{"compound": "Lu2Ti4O11", "space_group": "C2/c", "method": "DFT-HSE06", "electronic permittivity": 4.59, "refractive index": 2.14, "birefringence": 0.178, "reflectance below the gap": 0.132, "electronic polarisability [Å³ per formula unit]": 25.6}
{"compound": "Ba4Hf3TiO12", "space_group": "Amm2", "method": "DFT-r2SCAN", "static dielectric constant": 34.6}
{"compound": "CdZnSn2Sb4", "space_group": "I-4", "method": "r2SCAN+rVV10", "remark": "without LO-TO splitting", "highest zone-center phonon frequency [cm-1]": 193}
{"compound": "rock-salt YAs", "method": "DFT-r2SCAN", "phonon energy below which half of the resistivity at 77 K lies [meV]": 22}
{"compound": "SrMg2Sb2", "space_group": "P-3m1", "method": "r2SCAN+rVV10 and r2SCAN", "mean longitudinal polar phonon [meV]": 25}
{"compound": "parkerite-type Ni3Bi2Se2", "method": "DFT-r2SCAN", "formation energy [eV/atom]": -0.23}
{"compound": "pyrochlore Bi2Ti2O7", "system": "conduction-band electrons", "method": "r2SCAN+SOC", "highest power factor over relaxation time (300 K) [×10¹⁰ W/(m K² s)]": 18, "highest power factor over relaxation time (600 K) [×10¹⁰ W/(m K² s)]": 27, "highest power factor over relaxation time (900 K) [×10¹⁰ W/(m K² s)]": 31}
{"compound": "BeCN2", "space_group": "I-42d", "system": "temp. 300 K", "method": "DFT-r2SCAN", "lattice thermal conductivity within one 100 nm grain (a) [W/(m K)]": 12, "lattice thermal conductivity within one 100 nm grain (b) [W/(m K)]": 12, "lattice thermal conductivity within one 100 nm grain (c) [W/(m K)]": 23}
{"compound": "ordered W0.25Mo0.75Se2", "space_group": "P-6m2", "system": "conduction-band electrons", "method": "r2SCAN+SOC", "remark": "The undoped crystal's own electrons and holes change the coefficient by 10 μV/K or more up to 10¹⁸ per cm³ at 900 K, and the second set's often at heavier doping and lower temperature too. Those values hang on the gap, and on giving electrons and holes the same relaxation time. r2SCAN usually makes a gap too narrow", "Seebeck coefficient at 900 K (doping 1e+18 per cm³) [μV/K]": -494, "Seebeck coefficient at 900 K (doping 1e+19 per cm³) [μV/K]": -545, "Seebeck coefficient at 900 K (doping 1e+20 per cm³) [μV/K]": -353, "Seebeck coefficient at 900 K (doping 1e+21 per cm³) [μV/K]": -170}
{"compound": "La8O8Te3Se", "space_group": "P4/mmm", "system": "at 600 K", "method": "DFT-r2SCAN", "median speed (heat carriers along the worst direction) [km/s]": 1.9, "median lifetime (heat carriers along the worst direction) [ps]": 9.3}
{"compound": "BaP10", "space_group": "Cmc21", "system": "hole carriers", "method": "HSE06+SOC", "Seebeck coefficient at 300 K (doping 1e+18 per cm³) [μV/K]": 573, "Seebeck coefficient at 300 K (doping 1e+19 per cm³) [μV/K]": 377, "Seebeck coefficient at 300 K (doping 1e+20 per cm³) [μV/K]": 194, "Seebeck coefficient at 300 K (doping 1e+21 per cm³) [μV/K]": 46}
{"compound": "Ca2AlTaO6", "space_group": "P21/c", "system": "hole carriers", "method": "r2SCAN+SOC", "Seebeck coefficient at 600 K (doping 1e+18 per cm³) [μV/K]": 861, "Seebeck coefficient at 600 K (doping 1e+19 per cm³) [μV/K]": 663, "Seebeck coefficient at 600 K (doping 1e+20 per cm³) [μV/K]": 464, "Seebeck coefficient at 600 K (doping 1e+21 per cm³) [μV/K]": 268}
{"compound": "alpha-TiNI", "space_group": "Pmmn", "system": "at 300 K", "method": "r2SCAN+rVV10", "median free path (heat carriers) [nm]": 29, "median speed (heat carriers) [km/s]": 2.8, "median lifetime (heat carriers) [ps]": 14}
{"compound": "As2P", "space_group": "C2/m", "system": "at 300 K", "method": "r2SCAN+rVV10", "median speed (heat carriers along the best direction) [km/s]": 2.4, "median lifetime (heat carriers along the best direction) [ps]": 23}
{"compound": "GaAlTe2", "space_group": "P-6m2", "method": "DFT-r2SCAN", "powder d [pm/V]": 28.4, "largest d with pump and harmonic polarised alike [pm/V]": 41.2, "Miller ratio [pm/V]": 0.091}
{"compound": "beta-FeP4", "system": "temp. 300 K", "method": "DFT-r2SCAN", "cubic forces at classical thermal displacements percent of harmonic": 11, "four phonon percent of heat carrying phonons scattering": 3, "tunnelling percent of conductivity": 1}
{"compound": "NaSr2AlP3", "space_group": "C2/m", "method": "DFT-r2SCAN", "vibrational free energy (50 K) [meV/atom]": 36, "vibrational free energy (100 K) [meV/atom]": 32, "vibrational free energy (200 K) [meV/atom]": 15, "vibrational free energy (298 K) [meV/atom]": -13, "vibrational free energy (600 K) [meV/atom]": -139, "vibrational free energy (1000 K) [meV/atom]": -366}
{"compound": "BaY2PdO5", "space_group": "P4/mbm", "system": "at 600 K", "method": "DFT-r2SCAN", "cubic forces at classical thermal displacements percent of harmonic": 21, "four phonon percent of heat carrying phonons scattering": 17, "tunnelling percent of conductivity": 34}
{"compound": "YAl7N8", "space_group": "Cm", "method": "DFT-r2SCAN", "rms displacement at 298 K (Y, a) [Å]": 0.067, "rms displacement at 298 K (Y, b) [Å]": 0.062, "rms displacement at 298 K (Y, c) [Å]": 0.065, "rms displacement at 298 K (Al, a) [Å]": 0.061, "rms displacement at 298 K (Al, b) [Å]": 0.059, "rms displacement at 298 K (Al, c) [Å]": 0.060}
{"compound": "AgMgF6", "space_group": "P-1", "method": "DFT-r2SCAN", "vibrational free energy (50 K) [meV/atom]": 52, "vibrational free energy (100 K) [meV/atom]": 50, "vibrational free energy (200 K) [meV/atom]": 39, "vibrational free energy (298 K) [meV/atom]": 18, "vibrational free energy (600 K) [meV/atom]": -83, "vibrational free energy (1000 K) [meV/atom]": -275}
{"compound": "ScAl(BO3)2", "space_group": "R-3", "system": "conduction-band electrons", "method": "r2SCAN+SOC", "highest power factor over relaxation time (300 K) [×10¹⁰ W/(m K² s)]": 20, "highest power factor over relaxation time (600 K) [×10¹⁰ W/(m K² s)]": 27, "highest power factor over relaxation time (900 K) [×10¹⁰ W/(m K² s)]": 26}
{"compound": "BiPt3O8", "space_group": "P63mc", "system": "temp. 300 K", "method": "DFT-r2SCAN", "remark": "metallic, and in good metals electrons carry most of the heat; the lattice part leaves out scattering by electrons, so may be too high", "lattice thermal conductivity (a) [W/(m K)]": 20, "lattice thermal conductivity (b) [W/(m K)]": 20, "lattice thermal conductivity (c) [W/(m K)]": 5.3}
{"compound": "Cd2BeO3", "space_group": "Cmc21", "method": "r2SCAN+SOC", "remark": "The undoped crystal's own electrons and holes change the coefficient by 10 μV/K or more up to 10¹⁸ per cm³ at 900 K, and the second set's often at heavier doping and lower temperature too. Those values hang on the gap, and on giving electrons and holes the same relaxation time. r2SCAN usually makes a gap too narrow. HSE06 gives these bands a gap of 2.15 eV", "undoped Seebeck coefficient (a, 900 K) [μV/K]": -650, "undoped Seebeck coefficient (b, 900 K) [μV/K]": -517, "undoped Seebeck coefficient (c, 900 K) [μV/K]": -228}
{"compound": "La6CrGe2S14", "space_group": "P1", "method": "DFT-r2SCAN", "vibrational free energy (50 K) [meV/atom]": 35, "vibrational free energy (100 K) [meV/atom]": 32, "vibrational free energy (200 K) [meV/atom]": 14, "vibrational free energy (298 K) [meV/atom]": -13, "vibrational free energy (600 K) [meV/atom]": -140, "vibrational free energy (1000 K) [meV/atom]": -368}